Neutral antisite Pt on the In sublattice in tetragonal WPt9In2 (space group P4/mmm, #123) (24-atom cell) was studied in GGA-PBEsol, where its density of states within about 0.4 eV of the Fermi level equals 0.700 states/eV per atom.
A neutral missing Sr atom in rhombohedral Sr3La3ScSe8 (space group R-3m, #166) (30-atom cell) was studied in r²SCAN, where its density of states within about 0.4 eV of the Fermi level equals 0.299 states/eV per atom.
orthorhombic Ti3FeN (space group Cmcm, #63) was studied in HSE12, where its density of states within about 0.4 eV of the Fermi level equals 0.289 states/eV per atom.
Neutral antisite Ti on the Nb sublattice in hexagonal TiNbGaC (space group P-6m2, #187) (32-atom cell) was studied in SG4, where its density of states within about 0.4 eV of the Fermi level equals 0.335 states/eV per atom.
Within HSE06+D3(BJ), a neutral Se vacancy (site 8 of 9) in Hf4TaSSe9 (space group P1) (30-atom cell) is found to have a density of states within about 0.4 eV of the Fermi level of 0.069 states/eV per atom.
Pd substituting for Ni in NiCuSn6 (space group R-3) (1 in 4) was studied in SOGGA11, where its density of states within about 0.4 eV of the Fermi level equals 0.439 states/eV per atom.
Ga incorporated on the Co sublattice in rhombohedral CoPdGe4 (space group R-3m, #166) (1 in 4) was studied in HSE, where its density of states within about 0.4 eV of the Fermi level equals 0.294 states/eV per atom.
monoclinic Zn2Ag3 (space group C2/m, #12) was studied in HSE (remark: doubtful: the k-mesh, or the interpolation on it, may be too coarse), where its density of states within about 0.4 eV of the Fermi level equals 0.222 states/eV per atom.